{"formula": "monoclinic VSn2NbTe8", "sg": "P2/m", "xc": "DFT-LDA", "remark": "doubtful: it includes the strain energy of another functional's geometry", "E_f [eV/atom]": -0.15}
{"formula": "cubic Ba2SbPO6", "sg": "Fm-3m", "xc": "MACE-MPA-0 (machine-learned potential)", "remark": "without LO-TO splitting", "top zone-centre optical mode [cm^-1]": 648}